Simulation summary

r2SCAN meta-GGA gives a V_N–F pair near the Si3N4/GaN heterointerface on the polar faces (1.4 Å into the amorphous Si3N4 from interface 2, the N face, (000-1), of GaN against Si3N4) (remark: one site in one model; not checked against measurements) a binding energy of F relative to a free F atom (positive if bound), charge state 0 before and after binding of 6.00 eV, a fluorine binding energy referenced to the free atom (Fermi energy at the GaN valence-band maximum, positive if favourable) of 5.89 eV, an Eb vs. free F atom (EF = Ev + Eg/2 in GaN, > 0 if bound) of 4.71 eV and a binding energy relative to an isolated F atom with the Fermi level at the conduction band minimum of GaN (positive = bound) of 5.27 eV. HSE06 hybrid DFT gives oxygen-vacancy–fluorine complex near the interface of an amorphous La2O3 film on amorphous SiO2 (2.4 Å into the amorphous La2O3 from interface 1) (remark: one site in one model; not checked against measurements) a binding energy of F relative to a free F atom (positive if bound), charge state +1 before and after binding of 6.89 eV and a binding energy of F relative to a free F atom (positive if bound), charge state 0 before and after binding of 6.64 eV. HISS predicts that C on Si's site with added F near the interface of nitrided SiO2 on the polar faces of 4H-SiC (0.7 Å into the 4H-SiC from interface 1, the Si face, (0001), of 4H-SiC against nitrided SiO2) (remark: one site in one model; not checked against measurements) has a binding energy of F relative to a free F atom (positive if bound), charge state +2 before and after binding of 4.64 eV, a binding energy of F relative to a free F atom (positive if bound), charge state +1 before and after binding of 6.14 eV, a binding energy of F relative to a free F atom (positive if bound), charge state 0 before and after binding of 4.90 eV, a binding energy of F relative to a free F atom (positive if bound), charge state -1 before and after binding of 6.42 eV, a binding energy relative to an isolated F atom (positive if bound) with the Fermi level at the 4H-SiC valence band maximum of 6.14 eV and a binding energy relative to an isolated F atom with the Fermi level at midgap of 4H-SiC (positive = bound) of 5.10 eV. HISS gives N on O's site with added F near the interface of amorphous SiO2 on amorphous InGaZnO4 (3.0 Å into the amorphous InGaZnO4 from interface 1) (remark: one site in one model; its depth differs with its charge; not checked against measurements) a binding energy of F relative to a free F atom (positive if bound), charge state -1 before and after binding of 2.17 eV. r²SCAN+rVV10 predicts that an S vacancy with added F near the interface of h-BN on monolayer MoS2 (1.5 Å into the monolayer MoS2 from interface 1) (remark: one site in one model; includes a wider rearrangement of the stack; a broken-symmetry spin state; not checked against measurements) has a binding energy of F relative to a free F atom (positive if bound), charge state -1 before and after binding of 4.05 eV and a passivation energy relative to a free F atom (positive for binding), EF at the conduction-band edge of monolayer MoS2 of 4.13 eV. r2SCAN meta-GGA gives a Si dangling bond (backed by three Si, a centre of the Pb family) with added F near the interface of (110)-oriented Si with a HfO2/SiO2 stack on top (0.6 Å into the Si from interface 4, the lower (110) face of Si against SiO2) (remark: one site in one model; the site was built around H, so may be tight; a lower structure may be missing; not checked against measurements) a binding energy of F relative to a free F atom (positive if bound), charge state 0 before and after binding of 5.74 eV, a binding energy relative to an isolated F atom with the Fermi level at the Si valence band maximum (positive = bound) of 5.74 eV, a binding energy relative to an isolated F atom with the Fermi level at Si midgap (positive = bound) of 5.74 eV and a F binding energy with respect to the isolated atom, Fermi energy at the conduction-band edge of Si (positive if binding is favourable) of 5.62 eV. r2SCAN meta-GGA predicts that oxygen-vacancy–fluorine complex near the interface of an amorphous Al2O3 film on amorphous SiO2 (0.5 Å into the amorphous Al2O3 from interface 2) (remark: one site in one model; includes a wider rearrangement of the stack; a lower structure may be missing; not checked against measurements) has a binding energy of F relative to a free F atom (positive if bound), Fermi level at the VBM of amorphous Al2O3 of 4.33 eV and a binding energy of F relative to a free F atom (positive if bound), Fermi level at midgap of amorphous Al2O3 of 6.52 eV. r2SCAN meta-GGA gives an As dangling bond (backed by three Ga) with added F near the interface of HfO2 on GaAs(110) (1.1 Å into the GaAs from interface 2, the lower (110) face of GaAs against HfO2) (remark: one site in one model; the site was built around H, so may be tight; a lower structure may be missing; the passivant also bonds to other atoms; a nearby site is lower; a lower state of another sort isn't counted; not checked against measurements) a binding energy of F relative to a free F atom (positive if bound), charge state 0 before and after binding of 3.23 eV.